DFT results

Cs$_{3}$SbCl$_{7}$ (P4/mbm, no. 127) was studied in r2SCAN+rVV10, where its mean Bader charge on cesium atoms equals 0.88 e, its mean Bader charge on antimony atoms equals 1.96 e and its mean Bader charge on chlorine atoms equals -0.66 e.